Simulation summary

| Compound | Symmetry | Case | Theory | Remark | Result |
|---|---|---|---|---|---|
| RhPd2In4 | I4/mmm | neutral In-on-Rh antisite, 28-atom cell | optB88-vdW | - | average DOS within approximately ±0.4 eV of the Fermi level 0.419 states/eV per atom |
| HfRhPtAl | I-4m2 | Si substituting for Al, 1 in 8 | r2SCAN+D3(BJ)-ATM+SOC | - | average DOS within approximately ±0.4 eV of the Fermi level 0.422 states/eV per atom |
| AgAuZr<sub>2</sub> | I4/mmm, tetragonal | platinum substituting for gold, sublattice concentration 1/8 | DFT (LDA) | - | average DOS within approximately ±0.4 eV of the Fermi level 0.973 states/eV per atom |
| Ga<sub>3</sub>Mg | Pm-3m, cubic | neutral native gallium interstitial, calculated in a cell of 32 atoms | HSE12s | doubtful | average DOS within approximately ±0.4 eV of the Fermi level 0.317 states/eV per atom |
| W<sub>5</sub>V<sub>3</sub> | Im-3m, cubic | niobium substituting for tungsten (next to 6 V and 2 W), sublattice concentration 1/20 | DFT-HSE06 | - | average DOS within approximately ±0.4 eV of the Fermi level 0.579 states/eV per atom |
| Sc2CoSi2 | C2/m | neutral Sc vacancy (10-fold site), 30-atom cell | DFT-PBEsol | - | average DOS within approximately ±0.4 eV of the Fermi level 0.683 states/eV per atom |
| half-Heusler NiMnSb | F-43m | neutral Sb vacancy, 24-atom cell | DFT-PBEsol | - | average DOS within approximately ±0.4 eV of the Fermi level 0.412 states/eV per atom; spin polarization ratio near the Fermi energy 32.16 %; net spin magnetic moment per cell 31.86 Bohr magnetons; largest local magnetic moment (spin contribution) 3.636 Bohr magnetons |
| Ga<sub>2</sub>AgAu<sub>5</sub> | I4/mcm, tetragonal | - | DFT-PBEsol | - | average DOS within approximately ±0.4 eV of the Fermi level 0.245 states/eV per atom |